First-principles data

the reaction SiFI3* → SiI3* + F* on Si-terminated IrSi(011) (axes b < a < c) by RPBE//rev-vdW-DF2 (remark: the path may rise further; only an estimate, as no saddle converged; the reactant is unbound in this method, so this means little) -> E_TS − E_IS, with the adsorbed reactant as initial state 0.45 eV
the reaction SiBrCl3* → SiBrCl2* + Cl* on Si-terminated TiSi(210) (axes b < c < a) by harmonic transition-state theory on r²SCAN+rVV10//rev-vdW-DF2 (remark: the same calculation in rev-vdW-DF2 missed its lab check on barriers) -> log10 of the forward rate constant in s⁻¹ at 200 °C 7.6, log10 of the forward rate constant in s⁻¹ at 300 °C 8.4, log10 of the forward rate constant in s⁻¹ at 400 °C 9.0, log10 of the reverse reaction rate per site in s⁻¹ at unit coverages and 300 °C -6.2, log10 of the reaction probability per gas-surface collision at 300 °C -2.6
BF₃ on clean NiAl(110), non-dissociative adsorption, θ = 1.08 nm⁻² by rev-vdW-DF2 -> shortest B_ads–Ni_surf bond distance 2.08 Å
Si-I, Zn_{Si}–Fᵢ complex, charge 0, spin 1/2, about Cs symmetry, nucleus: Si with 3 Si at 2.32 to 2.34 Å and 1 Zn at 2.51 Å, with the most spin by DFT-HSE06 -> Voronoi spin population of the atom 0.331 electrons, atomic s spin population ρ_s (PAW sphere) 0.013 electrons, N_p↑ − N_p↓ in the atom's PAW sphere 0.137 electrons, N_d↑ − N_d↓ in the atom's PAW sphere 0.002 electrons
the aqueous oxidation of the Si-Ge bond of SiH(GeH3)(SiH3)-GeH3 (a cluster model of SiGe) by peracetic acid, 3 further explicit waters, etchant at 1 mol/L, one-step oxidation by ωB97M-V/SMD//B3LYP-D4 (remark: this method missed its lab check; ωB97M-V's barriers for Ge and SiGe are far above those from measured etch rates) -> Gibbs free energy of activation ΔG‡ at 25 °C for the greatest climb from the reactants or any previously reached minimum 121.9 kJ mol⁻¹, lg(k/s⁻¹) per bond from Eyring theory at 25 °C and c(etchant) = 1 mol/L -8.6, log10 of the dilute-limit bimolecular TST rate constant per bond in M⁻¹ s⁻¹ at 25 °C -8.6
the reactant complex of the gas-phase ligand exchange WF6 + AlH(CH3)2 → WHF5 + Al(CH3)2F, singlet by ωB97X-D3(BJ) -> Al–F distance (bond formed in the reaction) 2.23 Å, Mayer bond order of the new Al–F bond made by the reaction 0.14
monoclinic (P21/c) ZrO2 with Ti on 6.25% of the cation sites, clamped to the polar phase's (001) plane at -3% biaxial strain, in its own lowest orientation, one quasi-random Zr30Ti2O64 cell by DFT-PBEsol (remark: not checked against measurements) -> calculated energy band gap (counting any defect levels) 3.12 eV
amorphous In-Ga-Zn-O (In:Ga:Zn = 1:4:1), O atom (bonded to 3 In at 2.03 to 2.10 Å), quenched structure 2, no defects by DFT-r2SCAN (remark: such values missed their lab check; a learned potential made the glass) -> ¹⁷O NMR quadrupolar coupling parameter C_Q 6.25 MHz, electric-field-gradient (EFG) asymmetry η 0.20
•C≡Si3 center with H added close to the SiO₂/4H-SiC{0001} interface of model 3, C-face (0001̄) 4H-SiC under study at interface 2 with SiO₂, defect depth 0.9 Å in the 4H-SiC by HISS (remark: one site in one model; a lower structure may be missing; the same calculation in HSE06 missed its lab check) -> ΔE_pass (molecular H₂ reference, E_F at 4H-SiC midgap, negative if exothermic) -2.24 eV
free-standing wz-AlN(0001) (bulk space group P6_3mc, thickness of 6 cation layers), 2×2 supercell, 2 OH⁻ adsorbed on the positive surface and as many H⁺ on the negative surface per 33 Å² cell by r²SCAN+rVV10 (remark: not checked against measurements) -> ⟨d_M–N⟩ for μ_4-N at the positive polar surface 1.93 Å, mean net Bader charge of N coordinated to 4 metal atoms at the positive polar face -2.40 e, avg. NH₂–cation bond length (CN 2, positive polar face) 2.05 Å, mean atoms-in-molecules (AIM) charge of NH₂ shared by 2 cations on the positively poled face -0.85 e, ⟨d_M–O⟩ for μ_3-O at the positive polar surface 1.92 Å, mean net Bader charge of O coordinated to 3 metal atoms at the positive polar face -1.68 e
fluorinated hexagonal wurtzite (P6_3mc) ZnO(101̄0) with 11.9 F/nm², ligand transfer F* + Al(CH3)3 → CH3* + AlF(CH3)2, which hands CH3 to a top Zn atom (originally bonded to 4 F and 1 O), surface area of 1.34 nm² per cell by HSE06-D3(BJ)//r²SCAN+rVV10 (remark: r2SCAN+rVV10 missed its lab check on barriers; a higher saddle may lie on the way; a lower path may exist; the saddle may be that of another motion; the surface is metastable, as it has a lower form) -> intrinsic activation energy (relative to the adsorbed reactant) 0.05 eV, relative energy of the transition state, with the separated reactants as zero -1.11 eV, reverse reaction barrier with the products still adsorbed 0.88 eV, E_a,overall (largest rise from any state to a later one, incl. desorption) 1.48 eV
sinoite (Si₂ON₂), In_{Si} by DD-RSH-CAM -> nearest-neighbour In–O distance, charge state +3 1.98 Å, In displacement from the ideal lattice site, charge state +3 2.19 Å, nearest-neighbour In–O distance, charge state +1 1.90 Å, In displacement from the ideal lattice site, charge state +1 0.33 Å, nearest-neighbour In–O distance, charge state 0 1.92 Å, In displacement from the ideal lattice site, charge state 0 0.34 Å